Simulation summary

| Crystal | Space group | Case | Method | Total magnetic moment of the cell with one extra Cl atom relative to the pristine cell [Bohr magnetons] |
|---|---|---|---|---|
| Ti4GaN2 | Cmcm | interstitial Cl | r2SCAN meta-GGA | 0.00 |
| V$_3$N$_2$ | R$\bar{3}$c, #167 | Cl interstitial | r2SCAN meta-GGA | 0.12 |
| ordered In$_{0.5}$Al$_{0.5}$O | R$\bar{3}$m, #166 | Cl interstitial | r2SCAN meta-GGA | 0.00 |
| NbV2C2 | R-3m | interstitial Cl | r2SCAN meta-GGA | 1.02 |